According to SevenNet-l3i5 (machine-learned potential), a neutral aluminum-on-gallium antisite (Al_Ga) in monoclinic In₃Ga₂AlSb₆ (P2, #3) (24-atom supercell, elemental reference states) has an energy of formation of -0.07 eV.
At the r2SCAN+rVV10 level, a neutral palladium-site vacancy (V_Pd) (site 1 of 2) in tetragonal Pd₃NiS₄ (P4₂/m, #84) (32-atom supercell, elemental reference states) shows an energy of formation of 2.64 eV.
According to PBEsol, a neutral sulfur-on-molybdenum antisite (S_Mo) in a sheet of ordered W₀.₅Mo₀.₅S₂ (24-atom supercell, elemental reference states) has an energy of formation of 6.14 eV.
According to r²SCAN, a neutral platinum-on-niobium antisite (Pt_Nb) in orthorhombic NbPtPd₄ (Cmmm, #65) (36-atom supercell, elemental reference states) has an energy of formation of 1.58 eV.
According to PBEsol, a neutral zinc-site vacancy (V_Zn) (site 2 of 3) in monoclinic ordered Cd₀.₆₂₅Zn₀.₃₇₅Se (Cm, #8) (32-atom supercell, elemental reference states) has an energy of formation of 3.10 eV.
According to r²SCAN, a neutral Ag vacancy in K2NaAg3C6N6 (P-31m) (36-atom cell, from the pure elements) has an energy of formation of 2.31 eV.
According to r2SCAN+D3(BJ)-ATM, a neutral oxygen-site vacancy (V_O) (next to 1 Rh and 2 Ta) in monoclinic RhTaO₄ (P2/c, #13) (48-atom supercell, elemental reference states) has an energy of formation of 5.01 eV.
At the r²SCAN level, a neutral Si vacancy (site 2 of 2) in Ge7Si2C3 (Cm) (36-atom cell, from the pure elements) shows an energy of formation of 1.54 eV.
At the PET-OMat-S (machine-learned potential) level, a neutral silicon-site vacancy (V_Si) (site 2 of 7) in monoclinic ordered IrPt₃Ge₀.₅Si₃.₅ (Pm, #6) (32-atom supercell, elemental reference states) shows an energy of formation of 1.77 eV.
At the PET-OMat-S (machine-learned potential) level, a neutral aluminum-site vacancy (V_Al) (site 2 of 2) in tetragonal BeAl₂Te₄ (I4̄, #82) (35-atom supercell, elemental reference states) shows an energy of formation of 2.37 eV.
According to MACE-MPA-0 (machine-learned potential), a neutral germanium-site vacancy (V_Ge) in trigonal Sr₃NiAl₃Ge₂ (P31m, #157) (27-atom supercell, elemental reference states) has an energy of formation of 0.97 eV.
At the optPBE-vdW level, a neutral lanthanum-site vacancy (V_La) (6-fold site) in tetragonal La₃CuN₃ (P4/mmm, #123) (28-atom supercell, elemental reference states) (remark: doubtful: it includes the strain energy of another functional's geometry) shows an energy of formation of 4.84 eV.
According to HSE06, a neutral tellurium-site vacancy (V_Te) (site 4 of 7) in rhombohedral ordered ZnS₀.₁₂₅Te₀.₈₇₅ (R3m, #160) (48-atom supercell, elemental reference states) (remark: doubtful: the cells may differ in a second way, such as a distortion that only some of them made, so their differences needn't come from the stated change) has an energy of formation of 3.55 eV.
At the r²SCAN level, a neutral lanthanum-site vacancy (V_La) (site 1 of 4) in orthorhombic La₇Ir₂Te₂ (Imm2, #44) (33-atom supercell, elemental reference states) shows an energy of formation of 1.58 eV.
At the r2SCAN+SOC level, a neutral Pd-on-In antisite in YPd9In2 (P4/mmm) (24-atom cell, from the pure elements) (remark: doubtful: it includes the strain energy of another functional's geometry) shows an energy of formation of 2.05 eV.
At the PET-OMat-S (machine-learned potential) level, a neutral silver-site vacancy (V_Ag) (site 2 of 3) in trigonal Ni₆AuAg₃In₂ (P3m1, #156) (36-atom supercell, elemental reference states) shows an energy of formation of 1.22 eV.
At the r2SCAN+SOC level, a neutral silicon-site vacancy (V_Si) (site 2 of 3) in monoclinic Sr₃La₃Si₄ (C2, #5) (30-atom supercell, elemental reference states) (remark: doubtful: it includes the strain energy of another functional's geometry) shows an energy of formation of 1.95 eV.
At the r²SCAN level, neutral interstitial scandium (Scᵢ) in cubic Mg₂Sc₆N (Fm3̄m, #225) (36-atom supercell, elemental reference states) shows an energy of formation of 3.48 eV.
At the BEEF-vdW level, a neutral gadolinium-site vacancy (V_Gd) in cubic GdCu₄In (F4̄3m, #216) (24-atom supercell, elemental reference states) shows an energy of formation of 2.44 eV.
At the r²SCAN level, a neutral vanadium-on-tellurium antisite in orthorhombic Cu₃VSe₂Te₂ (Cmm2, #35) (32-atom supercell, elemental reference states) shows an energy of formation of 4.27 eV.
At the r²SCAN level, a neutral Pt vacancy (site 1 of 3) in Sr2Pt4Zn3Ga (P-4m2) (30-atom cell, from the pure elements) shows an energy of formation of 1.56 eV.
According to optPBE-vdW, a neutral chromium-site vacancy (V_Cr) (site 3 of 5) in tetragonal Ta₂NbCr₅N₄ (P4mm, #99) (48-atom supercell, elemental reference states) (remark: doubtful: it includes the strain energy of another functional's geometry) has an energy of formation of 2.68 eV.
At the r²SCAN level, a neutral tin-site vacancy (V_Sn) in tetragonal Mg₂YSnN (P4/mmm, #123) (30-atom supercell, elemental reference states) shows an energy of formation of 3.30 eV.
At the r2SCAN+SOC level, a neutral B interstitial in Au2Ag3 (C2/m) (30-atom cell, Ag-rich) (remark: doubtful: it includes the strain energy of another functional's geometry) shows an energy of formation of 1.95 eV.
At the r2SCAN+rVV10 level, a neutral tellurium-site vacancy (V_Te) (site 1 of 2) in rhombohedral Y₈CGe₃Te₄ (R3̄m, #166) (32-atom supercell, elemental reference states) (remark: doubtful) shows an energy of formation of 3.22 eV.
At the PBEsol level, neutral oxygen in an interstitial position (Oᵢ) in monoclinic Au₅Cu₇ (C2/m, #12) (36-atom supercell, Au-rich conditions) shows an energy of formation of -0.06 eV.
At the HSE06 level, a neutral nickel-site vacancy (V_Ni) (site 2 of 2) in tetragonal Ni₂CuIn (I4̄m2, #119) (32-atom supercell, elemental reference states) (remark: doubtful: it includes the strain energy of another functional's geometry) shows an energy of formation of 0.47 eV.
At the r²SCAN level, a neutral zinc-site vacancy (V_Zn) (site 1 of 3) in trigonal ordered Hg₀.₅Zn₀.₅S₀.₅Te₀.₅ (P3m1, #156) (36-atom supercell, elemental reference states) shows an energy of formation of 2.59 eV.
At the r²SCAN level, neutral copper in an interstitial position (Cuᵢ) in hexagonal TiSiO₄ (P6₃mc, #186) (36-atom supercell, elemental reference states) shows an energy of formation of 3.46 eV.
According to SOGGA, a neutral copper-on-tin antisite (Cu_Sn) in hexagonal ZrCu₂Sn (P6₃/mmc, #194) (32-atom supercell, elemental reference states) (remark: doubtful: it includes the strain energy of another functional's geometry) has an energy of formation of 0.92 eV.
According to PET-OMAD-S (machine-learned potential), a neutral platinum-site vacancy (V_Pt) in triclinic Pt₂Pd₈Bi (P1̄, #2) (33-atom supercell, elemental reference states) has an energy of formation of 1.52 eV.
According to PBEsol, neutral oxygen in an interstitial position (Oᵢ) in rhombohedral Y₂BiTe (R3̄m, #166) (28-atom supercell, elemental reference states) has an energy of formation of -3.97 eV.